Simulation summary

MACE-MPA-0+D3(BJ) (machine-learned potential) predicts that ZrMnIrGe (F$\bar{4}$3m) has a volume of 15.4 Å³ per atom.
DFT (r2SCAN) gives TiTaPt$_2$AlCu$_3$ (Pmm2) (-1% (001) biaxial strain) a volume of 14.2 Å³ per atom.
DFT (r2SCAN) gives MoCo (Pnma) a volume of 12.7 Å³ per atom.
DFT (r2SCAN) predicts that Co$_2$Ni$_2$AgAl$_5$ (P2/m) has a volume of 12.4 Å³ per atom.